DFT results

Crystal	Space group	System	Method	Remark	Result
Cu2SnS3	Cmc21	electrons	r2SCAN + spin-orbit coupling	The undoped crystal's own electrons and holes change the coefficient by 10 μV/K or more up to 10¹⁸ per cm³ at 300 K, up to 10¹⁹ at 600 K and up to 10²⁰ at 900 K, and the second set's often at heavier doping and lower temperature too. Those values hang on the gap, and on giving electrons and holes the same relaxation time. r2SCAN usually makes a gap too narrow. HSE06 gives these bands a gap of 0.70 eV	S at carrier concentration 1e+18 cm⁻³ and T = 900 K -65 μV/K; S at carrier concentration 1e+19 cm⁻³ and T = 900 K -79 μV/K; S at carrier concentration 1e+20 cm⁻³ and T = 900 K -124 μV/K
thallium lead iodide	Cmcm, no. 63	conduction electrons	r2SCAN + spin-orbit coupling	-	S at carrier concentration 1e+18 cm⁻³ and T = 900 K -525 μV/K; S at carrier concentration 1e+19 cm⁻³ and T = 900 K -330 μV/K; S at carrier concentration 1e+20 cm⁻³ and T = 900 K -163 μV/K; S at carrier concentration 1e+21 cm⁻³ and T = 900 K -87 μV/K